DFT-r2SCAN gives a Ga atom (with a share of the trapped electrons; neighbours O at 1.86, 1.94 and 1.94 Å; nearest metal Ga at 2.54 Å; 4.01 Å from the defect) at interstitial H (charge -1; as a hydroxyl; nearest metals Ga at 2.3 Å, Ga at 2.3 Å, Zn at 3.0 Å, Ga at 3.0 Å and Ga at 3.1 Å) in amorphous Ga-Zn oxide (Ga:Zn = 5:1) (remark: a learned potential made the glass; the structure isn't a minimum in HSE06; metals trap two of the electrons) an excess s-electron population in the atomic sphere over that of the same atom in the absence of the defect of 0.09. DFT-r2SCAN gives an In atom (with a share of the trapped electrons; neighbours O at 2.08, 2.11, 2.13 and 2.28 Å; nearest metal In at 2.94 Å; 1.83 Å from the defect) at an O vacancy (charge 0; the missing O was bonded to 3 In; nearest metals In at 1.6 Å, In at 1.8 Å, In at 2.3 Å, Ga at 3.6 Å and In at 3.8 Å) in amorphous In-Ga oxide (In:Ga = 3:1) (remark: a learned potential made the glass) an excess s-electron population in the atomic sphere over that of the same atom in the absence of the defect of 0.07. DFT-r2SCAN gives a Ga atom (with a share of the trapped electrons; neighbours O at 1.88, 1.88 and 1.90 Å; nearest metal Zn at 2.49 Å; 1.61 Å from the defect) at an O vacancy with one H 3.6 Å away (charge -1; as H on metal; the missing O was bonded to 1 Ga and 3 Zn; the metals nearest to the vacant site are Zn at 1.2 Å, Ga at 1.6 Å, Zn at 2.4 Å, Ga at 3.0 Å and Ga at 3.5 Å) in amorphous In-Ga-Zn oxide (In:Ga:Zn = 1:3:2) (remark: a learned potential made the glass; metals trap two of the electrons, and in HSE06 such forms are almost never as stable as charge +1) an excess s-electron population in the atomic sphere over that of the same atom in the absence of the defect of 0.07. DFT-r2SCAN gives an In atom (with a share of the trapped electrons; neighbours O at 2.13, 2.17, 2.23 and 2.39 Å; nearest metal Zn at 3.05 Å; 1.87 Å from the defect) at an O vacancy (charge 0; the missing O was bonded to 3 In; nearest metals In at 1.9 Å, In at 1.9 Å, In at 2.3 Å, Zn at 3.5 Å and Zn at 3.5 Å) in amorphous indium gallium zinc oxide with an atomic ratio of In:Ga:Zn = 3:1:2 (remark: a learned potential made the glass) an excess s-electron population in the atomic sphere over that of the same atom in the absence of the defect of 0.09.